Simulation summary

## a Si dangling bond (backed by one Ge, one O and one Si) near the interface of HfO2/SiO2 on Si0.75Ge0.25(001) strained to Si, 0.6 Å into the Si0.75Ge0.25 from interface 1, the upper (001) face of Si0.75Ge0.25 against SiO2, total charge -1, reaction: Si-H + H in a bond of the channel → bare Si + H2
HSE results
remark: one path at one site in one model; the bonds that change differ from those named; only one step of a longer route, starting from an intermediate; this method missed its lab check
energy of the initial state relative to the neutral dangling bond alone, H2 in the gas and an electron at the conduction edge of Si0.75Ge0.25: -0.44 eV
energy of the transition state relative to the neutral dangling bond alone, H2 in the gas and an electron at the conduction edge of Si0.75Ge0.25: 0.79 eV